First-principles data

| Formula | Space group | Case | Method | Remark | Result |
|---|---|---|---|---|---|
| Mn2Fe4Pt3Ni3 | P4mm | copper replacing nickel (site 3 of 3), 8.33% Cu-doped | DFT-PBEsol | - | lattice parameter a 2.657 Å; unit-cell parameter c 21.17 Å; average distance from the dopant site to its 12 nearest neighbors 2.560 Å; ΔV/V (per-atom volumes) 0.215 % |
| Sc2Pd2Ga | Immm | - | AM05 | doubtful: it includes the strain energy of another functional's geometry | ΔH_f -0.82 eV atom⁻¹ |